When Ba2Mg4SbAs3 [Cm] is calculated with PET-OMAD-S (machine-learned potential), the formation energy from the elements is -0.89 eV per atom.